| Crystal | Symmetry | Case | Theory | Result |
|---|---|---|---|---|
| Zr12AgAl3 | P4/mmm | - | r2SCAN | phonon-limited resistivity at room temperature along the most conductive direction (r2SCAN, with any spin-orbit correction) 88.29 μΩ-cm |
| Zr<sub>6</sub>ON<sub>2</sub> | Pnnm | - | r2SCAN | phonon-limited resistivity at room temperature along the most conductive direction (r2SCAN, with any spin-orbit correction) 115.29 μΩ-cm |
| ordered YSe<sub>0.8</sub>S<sub>0.2</sub> | I4/mmm | - | r2SCAN | phonon-limited resistivity at room temperature along the most conductive direction (r2SCAN, with any spin-orbit correction) 40.82 μΩ-cm |
| ZrCuSi2 | P4/nmm | spin-orbit: if heavy | r2SCAN | phonon-limited resistivity at room temperature along the most conductive direction (r2SCAN, with any spin-orbit correction) 19.25 μΩ-cm; maximum-to-minimum directional resistivity ratio from r2SCAN with any spin-orbit coupling correction 1.87; phonon-limited resistivity at 77 K from the Ziman formula (r2SCAN, including any spin-orbit correction) 2.14 μΩ-cm; r2SCAN phonon-limited temperature coefficient of resistivity α at room temperature with any correction for spin-orbit coupling 0.400 % per K; Drude relaxation time at room temperature 11.7 fs; r2SCAN plasma frequency 4.29 eV |
| B2 ScCd | - | - | r2SCAN | phonon-limited resistivity at room temperature along the most conductive direction (r2SCAN, with any spin-orbit correction) 18.29 μΩ-cm |
| Mo2CdC | P63/mmc | - | r2SCAN | phonon-limited resistivity at room temperature along the most conductive direction (r2SCAN, with any spin-orbit correction) 36.52 μΩ-cm |
| La<sub>2</sub>Pd<sub>4</sub>Si<sub>3</sub>P | P4mm | - | r2SCAN | phonon-limited resistivity at room temperature along the most conductive direction (r2SCAN, with any spin-orbit correction) 16.08 μΩ-cm |
| Zr<sub>3</sub>GaN | Cmcm | - | r2SCAN | phonon-limited resistivity at room temperature along the most conductive direction (r2SCAN, with any spin-orbit correction) 17.46 μΩ-cm |
| Mg<sub>2</sub>RuSi | P6<sub>3</sub>/mmc | spin-orbit: if heavy | r2SCAN | phonon-limited resistivity at room temperature along the most conductive direction (r2SCAN, with any spin-orbit correction) 32.11 μΩ-cm; maximum-to-minimum directional resistivity ratio from r2SCAN with any spin-orbit coupling correction 2.05; ρ<sub>ph</sub>(77 K) from Ziman's resistivity formula 6.80 μΩ-cm; r2SCAN phonon-limited temperature coefficient of resistivity α at room temperature with any correction for spin-orbit coupling 0.362 % per K; τ<sub>Drude</sub> (300 K, r2SCAN, SOC-corrected where applicable) 4.4 fs; unscreened plasma frequency (r2SCAN, spin-orbit corrected where applicable) 5.36 eV |
| Zr<sub>6</sub>N | P-31m | - | r2SCAN | phonon-limited resistivity at room temperature along the most conductive direction (r2SCAN, with any spin-orbit correction) 78.40 μΩ-cm |
| Ni<sub>2</sub>TiIn | Fm-3m | - | r2SCAN | phonon-limited resistivity at room temperature along the most conductive direction (r2SCAN, with any spin-orbit correction) 55.53 μΩ-cm |
| Sc<sub>4</sub>O<sub>5</sub> | I4/m | - | r2SCAN | phonon-limited resistivity at room temperature along the most conductive direction (r2SCAN, with any spin-orbit correction) 21.37 μΩ-cm |
| Zr<sub>2</sub>CdN | P6<sub>3</sub>/mmc | - | r2SCAN | phonon-limited resistivity at room temperature along the most conductive direction (r2SCAN, with any spin-orbit correction) 20.69 μΩ-cm |
| inverse perovskite La<sub>3</sub>InO | - | - | r2SCAN | phonon-limited resistivity at room temperature along the most conductive direction (r2SCAN, with any spin-orbit correction) 26.64 μΩ-cm |
| Ba<sub>5</sub>YO<sub>6</sub> | C2/m | - | r2SCAN | phonon-limited resistivity at room temperature along the most conductive direction (r2SCAN, with any spin-orbit correction) 39.55 μΩ-cm |
| Sm<sub>5</sub>Zn | C2/m | - | r2SCAN | phonon-limited resistivity at room temperature along the most conductive direction (r2SCAN, with any spin-orbit correction) 108.69 μΩ-cm |
| Ca<sub>2</sub>C | P4/mmm | - | r2SCAN | phonon-limited resistivity at room temperature along the most conductive direction (r2SCAN, with any spin-orbit correction) 22.82 μΩ-cm |
| SrNi<sub>2</sub>P<sub>4</sub> | Fddd | - | r2SCAN | phonon-limited resistivity at room temperature along the most conductive direction (r2SCAN, with any spin-orbit correction) 33.92 μΩ-cm |
| Zr6N5 | C2/m | - | r2SCAN | phonon-limited resistivity at room temperature along the most conductive direction (r2SCAN, with any spin-orbit correction) 38.23 μΩ-cm |
| Sc3AsS2 | P-3m1 | spin-orbit: if heavy | r2SCAN | phonon-limited resistivity at room temperature along the most conductive direction (r2SCAN, with any spin-orbit correction) 27.86 μΩ-cm; maximum-to-minimum directional resistivity ratio from r2SCAN with any spin-orbit coupling correction 1.08; phonon-limited resistivity at 77 K from the Ziman formula (r2SCAN, including any spin-orbit correction) 3.77 μΩ-cm; r2SCAN phonon-limited temperature coefficient of resistivity α at room temperature with any correction for spin-orbit coupling 0.373 % per K; τ<sub>Drude</sub> (300 K, r2SCAN, SOC-corrected where applicable) 6.8 fs; unscreened plasma frequency (r2SCAN, spin-orbit corrected where applicable) 5.02 eV |
| Sc<sub>3</sub>MgRu<sub>4</sub> | Im-3m | spin-orbit: if heavy | r2SCAN | phonon-limited resistivity at room temperature along the most conductive direction (r2SCAN, with any spin-orbit correction) 18.57 μΩ-cm; maximum-to-minimum directional resistivity ratio from r2SCAN with any spin-orbit coupling correction 1.00; phonon-limited resistivity at 77 K from the Ziman formula (r2SCAN, including any spin-orbit correction) 3.17 μΩ-cm; r2SCAN phonon-limited temperature coefficient of resistivity α at room temperature with any correction for spin-orbit coupling 0.357 % per K; τ<sub>Drude</sub> (300 K, r2SCAN, SOC-corrected where applicable) 6.9 fs; unscreened plasma frequency (r2SCAN, spin-orbit corrected where applicable) 6.16 eV |
| Ti3CSe | Cmcm | - | r2SCAN | phonon-limited resistivity at room temperature along the most conductive direction (r2SCAN, with any spin-orbit correction) 52.32 μΩ-cm |
| Ca<sub>3</sub>Mg<sub>2</sub>Zn<sub>9</sub> | Immm | - | r2SCAN | phonon-limited resistivity at room temperature along the most conductive direction (r2SCAN, with any spin-orbit correction) 17.65 μΩ-cm |
| Zr<sub>2</sub>TiC<sub>2</sub> | C2/m | - | r2SCAN | phonon-limited resistivity at room temperature along the most conductive direction (r2SCAN, with any spin-orbit correction) 19.62 μΩ-cm |
| Li<sub>4</sub>RhH<sub>4</sub> | I4/m | - | r2SCAN | phonon-limited resistivity at room temperature along the most conductive direction (r2SCAN, with any spin-orbit correction) 9.82 μΩ-cm |
| Sc4AlN3 | P63/mmc | - | r2SCAN | phonon-limited resistivity at room temperature along the most conductive direction (r2SCAN, with any spin-orbit correction) 18.51 μΩ-cm |
| Li<sub>3</sub>Cu<sub>2</sub>Al<sub>4</sub> | P-3m1 | - | r2SCAN | phonon-limited resistivity at room temperature along the most conductive direction (r2SCAN, with any spin-orbit correction) 5.67 μΩ-cm |
| Sc2N | Fd-3m | spin-orbit: if heavy | r2SCAN | phonon-limited resistivity at room temperature along the most conductive direction (r2SCAN, with any spin-orbit correction) 41.59 μΩ-cm; maximum-to-minimum directional resistivity ratio from r2SCAN with any spin-orbit coupling correction 1.00; phonon-limited resistivity at 77 K from the Ziman formula (r2SCAN, including any spin-orbit correction) 2.69 μΩ-cm; r2SCAN phonon-limited temperature coefficient of resistivity α at room temperature with any correction for spin-orbit coupling 0.436 % per K; τ<sub>Drude</sub> (300 K, r2SCAN, SOC-corrected where applicable) 12.9 fs; unscreened plasma frequency (r2SCAN, spin-orbit corrected where applicable) 3.02 eV |
| LaRhP | I41md | - | r2SCAN | phonon-limited resistivity at room temperature along the most conductive direction (r2SCAN, with any spin-orbit correction) 65.22 μΩ-cm |
| SrMg<sub>5</sub>Si<sub>2</sub> | Immm | - | r2SCAN | phonon-limited resistivity at room temperature along the most conductive direction (r2SCAN, with any spin-orbit correction) 40.38 μΩ-cm |
| NiRhBe<sub>2</sub> | Fm-3m | - | r2SCAN | phonon-limited resistivity at room temperature along the most conductive direction (r2SCAN, with any spin-orbit correction) 3.80 μΩ-cm |
| ZrRu<sub>3</sub>C | Pm-3m | - | r2SCAN | phonon-limited resistivity at room temperature along the most conductive direction (r2SCAN, with any spin-orbit correction) 11.53 μΩ-cm |